{"compound": "solid Pt(C8H8F6NO2)2 (C8H8F6NO2 has SMILES COCCN=C(C=C([O-])C(F)(F)F)C(F)(F)F)", "system": "ordered model of a disordered molecular solid, space group P1̄, 2 formula units in the primitive cell, assumed isostructural with the palladium analog", "method": "rev-vdW-DF2", "remark": "this method missed its lab check on differences between like compounds; this functional's sublimation energies depend on the pseudopotentials", "E_sub (no ZPE or thermal corrections) [kJ/mol]": 142.2, "enthalpy of sublimation at 298 K, estimated as the static sublimation energy minus 2RT [kJ/mol]": 137.3, "intermolecular cohesive energy (molecules fixed in their crystal conformation) [kJ/mol]": 149.9, "negative of the intramolecular strain energy in the crystal [kJ/mol]": -7.6}
{"compound": "solid Co(tBu-amd)2", "system": "molecular crystal, space group Aea2, 2 formula units per primitive cell", "method": "r2SCAN-D4//rev-vdW-DF2", "remark": "the same calculation in rev-vdW-DF2 missed its lab check on differences between like compounds", "E_sub (no ZPE or thermal corrections) [kJ/mol]": 114.0, "heat of sublimation at 298 K [kJ/mol]": 108.2, "static sublimation energy (D4 dispersion term only) [kJ/mol]": 84.6}
{"compound": "sublimation 1/2 Al2(C2H7N2)2(Me)4(s) → AlC4H13N2(g) (C2H7N2 has SMILES CN(C)[NH-])", "system": "molecular crystal, SG P1̄, 1 f.u./primitive cell, hypothetical structure modeled on the Ga analog", "method": "r2SCAN+rVV10//rev-vdW-DF2", "remark": "the same calculation in rev-vdW-DF2 missed its lab check on differences between like compounds", "E_sub (no ZPE or thermal corrections) [kJ/mol]": 164.7, "heat of sublimation at 298 K [kJ/mol]": 157.3}
{"compound": "solid Zr(C8H14NO2)2(OiPr)2 (C8H14NO2 has SMILES CCN(CC)C(=O)C=C(C)[O-])", "system": "molecular crystal, space group P21/c, 4 formula units per primitive cell", "method": "PBE0-D4//rev-vdW-DF2", "remark": "the same calculation in rev-vdW-DF2 missed its lab check on differences between like compounds", "E_sub (no ZPE or thermal corrections) [kJ/mol]": 148.9, "enthalpy of sublimation at 298 K, estimated as the static sublimation energy minus 2RT [kJ/mol]": 143.9, "static sublimation energy (D4 dispersion term only) [kJ/mol]": 155.6}
{"compound": "solid Ta(tBu-amd)2(NtBu)F", "system": "molecular crystal, SG P21/c, 4 f.u./primitive cell, disordered structure treated as ordered", "method": "rev-vdW-DF2", "remark": "this method missed its lab check on differences between like compounds; this functional's sublimation energies depend on the pseudopotentials", "E_sub (no ZPE or thermal corrections) [kJ/mol]": 144.2, "enthalpy of sublimation at 298 K, estimated as the static sublimation energy minus 2RT [kJ/mol]": 139.3, "intermolecular cohesive energy (molecules fixed in their crystal conformation) [kJ/mol]": 148.4, "negative of the intramolecular strain energy in the crystal [kJ/mol]": -4.2}
{"compound": "the sublimation In(C4H7)3(s) → In(C4H7)3(g) (C4H7 has SMILES C=C([CH2-])C)", "system": "chain structure, space group P21/c, 4 formula units per primitive cell", "method": "r2SCAN+rVV10//rev-vdW-DF2", "remark": "the same calculation in rev-vdW-DF2 missed its lab check on differences between like compounds", "E_sub (no ZPE or thermal corrections) [kJ/mol]": 158.5, "enthalpy of sublimation at 298 K, estimated as the static sublimation energy minus 2RT [kJ/mol]": 153.5}
{"compound": "sublimation 1/2 In2(C2H7N2)2(Me)4(s) → InC4H13N2(g) (C2H7N2 has SMILES CN(C)[NH-])", "system": "molecular crystal, SG P1̄, 1 f.u./primitive cell, hypothetical structure modeled on the Ga analog", "method": "r2SCAN-D4//rev-vdW-DF2", "remark": "the same calculation in rev-vdW-DF2 missed its lab check on differences between like compounds; the real compound may be bridged, and far less volatile", "E_sub (no ZPE or thermal corrections) [kJ/mol]": 152.3, "heat of sublimation at 298 K [kJ/mol]": 144.5}
{"compound": "solid C22H49N3Si3 (SMILES C[Si](C)(C)N(C(=NC1CCCCC1)N([Si](C)(C)C)[Si](C)(C)C)C1CCCCC1)", "system": "molecular crystal, space group P1̄, Z = 2 in the primitive cell", "method": "r2SCAN+rVV10//rev-vdW-DF2", "remark": "the same calculation in rev-vdW-DF2 missed its lab check on differences between like compounds", "E_sub (no ZPE or thermal corrections) [kJ/mol]": 140.8, "heat of sublimation at 298 K [kJ/mol]": 138.2}
{"compound": "solid C2H8OSi (SMILES COC[SiH3])", "system": "molecular crystal, space group Pna21, 8 formula units per primitive cell", "method": "r2SCAN-D4//rev-vdW-DF2", "remark": "the same calculation in rev-vdW-DF2 missed its lab check on differences between like compounds", "E_sub (no ZPE or thermal corrections) [kJ/mol]": 45.0, "enthalpy of sublimation at 298 K, estimated as the static sublimation energy minus 2RT [kJ/mol]": 40.0, "static sublimation energy (D4 dispersion term only) [kJ/mol]": 23.8}
{"compound": "solid Co(C15H21Si) (C15H21Si has SMILES CC1=C(C)C(C[Si](C)(C)c2ccc[cH-]2)=C1C)", "system": "molecular crystal, space group P1̄, Z = 4 in the primitive cell", "method": "rev-vdW-DF2", "remark": "this method missed its lab check on differences between like compounds; this functional's sublimation energies depend on the pseudopotentials", "E_sub (no ZPE or thermal corrections) [kJ/mol]": 100.9, "enthalpy of sublimation at 298 K, estimated as the static sublimation energy minus 2RT [kJ/mol]": 96.0, "intermolecular cohesive energy (molecules fixed in their crystal conformation) [kJ/mol]": 103.1, "negative of the intramolecular strain energy in the crystal [kJ/mol]": -2.2}
{"compound": "solid Ti(C9H7)(NMe2)Cl2 (C9H7 has SMILES c1cc[c-]2cccc2c1)", "system": "molecular crystal, space group P212121, 4 formula units per primitive cell", "method": "r2SCAN+rVV10//rev-vdW-DF2", "remark": "the same calculation in rev-vdW-DF2 missed its lab check on differences between like compounds", "E_sub (no ZPE or thermal corrections) [kJ/mol]": 123.5, "enthalpy of sublimation at 298 K, estimated as the static sublimation energy minus 2RT [kJ/mol]": 118.5}
{"compound": "sublimation 1/3 Ga3(C6H14Sb)3(Me)6(s) → GaC8H20Sb(g) (C6H14Sb has SMILES C[CH](C)[Sb-][CH](C)C)", "system": "molecular crystal, space group P21/c, Z = 4 in the primitive cell", "method": "PBE0-D4//rev-vdW-DF2", "remark": "the same calculation in rev-vdW-DF2 missed its lab check on differences between like compounds", "E_sub (no ZPE or thermal corrections) [kJ/mol]": 153.6, "enthalpy of sublimation at 298 K, estimated as the static sublimation energy minus 2RT [kJ/mol]": 148.7}